| compound | space group | system | functional | remark | result |
|---|---|---|---|---|---|
| AlBeNO3Si | P21/m | - | r2SCAN | - | density 3.02 g/cm³; energy above competing phases 40 meV/atom; cohesive energy 6.28 eV/atom |
| AsF2LiMoO4 | P21212 | - | r2SCAN+rVV10 | - | formation energy -2.1 eV per atom |
| Nb7PbZr2 | R-3m | - | isotropic Eliashberg theory in r2SCAN | - | superconducting temperature by isotropic Eliashberg theory 9.1 K |
| IrGaSi6 | R-3 | (02-21) surface | r2SCAN | - | work function 4.5 eV |
| Li6S5Sn4 | C2/m | - | r2SCAN+rVV10 | - | formation energy -1.0 eV per atom |
| delafossite CuO2Rh | R-3m | temperature: 300 | r2SCAN+U | - | lattice thermal conductivity in its best direction at 300 K by the Boltzmann equation in r2SCAN+U 74.66 W/(m K); mean lattice thermal conductivity with one isotope of each element at 300 K by the Boltzmann equation in r2SCAN+U 73.94 W/(m K); share of the heat-carrying phonons' scattering that is by four-phonon collisions at 300 K by the Boltzmann equation in r2SCAN+U 21.9 %; free path beyond which half of the heat is carried at 300 K by the Boltzmann equation in r2SCAN+U 78.9 nm; lattice thermal conductivity along a at 300 K by the Boltzmann equation in r2SCAN+U 74.66 W/(m K); lattice thermal conductivity along b at 300 K by the Boltzmann equation in r2SCAN+U 74.66 W/(m K) |
| AgCuO3 | Cc | - | r2SCAN | - | bulk modulus 104 GPa |
| CdCuScTe4Tl2 | P3m1 | - | r2SCAN | - | volume 31 Å³ per atom |
| BiHfPt | F-43m | - | r2SCAN+rVV10 | - | net magnetic moment 0.0 μB per atom |
| Hg3Te2I2 | I213 | - | r2SCAN, static, by perturbation theory | - | powder-averaged static d 1.11 pm/V; largest static d for like polarisations 1.51 pm/V |
| Ba3Bi5Mg6Sb | P-3m1 | - | r2SCAN | - | bulk modulus 36 GPa |
| As8Sn5Zn2 | P-42m | - | r2SCAN+rVV10 | - | volume 26 Å³ per atom |
| CsIn2KSb8 | C2 | - | r2SCAN+rVV10 | - | formation energy -0.3 eV per atom |
| AlClInO | Pmmn | - | r2SCAN | - | net magnetic moment 0.0 μB per atom |
| ZnIr2Se4 | Fd-3m | temperature: 300 | Boltzmann equation in r2SCAN+rVV10 | - | mean lattice thermal conductivity at 300 K by the Boltzmann equation in r2SCAN 18.90 W/(m K); lattice thermal conductivity in its worst direction at 300 K by the Boltzmann equation in r2SCAN 18.90 W/(m K); ratio of the best direction's lattice thermal conductivity to the worst's at 300 K by the Boltzmann equation in r2SCAN 1.00; mean width of the phonons, as a share of their frequency, at 300 K by the Boltzmann equation in r2SCAN 0.90 %; share of the lattice thermal conductivity that is tunnelling between modes at 300 K by the Boltzmann equation in r2SCAN 1.00 % |
| C16PSi15 | I-43m | - | r2SCAN | - | shear modulus 189 GPa; Young's modulus 445 GPa |
| Sb2Te3 | Pnma | (001) surface | r2SCAN+rVV10 | - | surface energy 0.2 J/m² |
| C2FePa | P4/nmm | - | r2SCAN | - | formation energy -0.3 eV per atom |
| Nd4Cd15S21 | Cm | - | r2SCAN | 4f moments left out | net magnetic moment 0.0 μB per atom |
| F6HgSi | R-3 | - | HSE06 | - | density-of-states mass of the electrons in HSE06 0.69 mₑ; complexity factor of the electrons in HSE06 1; electron mass in HSE06, in the lightest direction 0.66 mₑ; electron mass in HSE06, in the heaviest direction 0.73 mₑ; assured complexity factor of the electrons in HSE06 1; assured density-of-states mass of the electrons in HSE06 0.69 mₑ |
| RuTc | Pmma | - | r2SCAN | - | formation energy -0.1 eV per atom |
| Al2CaN4Ti(10-11) surface | R-3m | - | r2SCAN | - | surface energy 1.4 J/m² |
| C16Si15Ti | P3m1 | - | r2SCAN with the gap of HSE06, with independent particles | - | film's extinction coefficient k at 532 nm 0.00; film's refractive index n at 532 nm 2.75 |
| GeMgN4Ti4 | P63/mmc | - | r2SCAN | - | formation energy -1.6 eV per atom |